* Li2ZnSnS4 (space group I-42m), +1.5% uniaxial strain along [100], other dimensions held: DFT-r2SCAN strain energy 0.881 meV per atom, tension-positive uniaxial stress 0.985 GPa
* beta-NaS (space group P63/mmc), +3% biaxial strain in the (11-20) plane: PBE+D3 strain energy 5.996 meV per atom, average in-plane stress (tensile positive) 1.325 GPa